Computed values

HSE06 on r²SCAN geometries gives a Zn atom (bonded to 5 O; 3.94 Å from the defect) at an O vacancy holding one H (charge -1; as H on metal; the missing O was bonded to 3 In and 1 Ga; nearest metals In at 2.1 Å, In at 2.3 Å, Ga at 2.4 Å, In at 2.6 Å and Ga at 3.7 Å) in amorphous InGaZnO4 (remark: such values missed their lab check; a learned potential made the glass; metals trap two of the electrons, and in HSE06 such forms are almost never as stable as charge +1) a zinc-67 quadrupolar coupling C_Q of 21.0 MHz.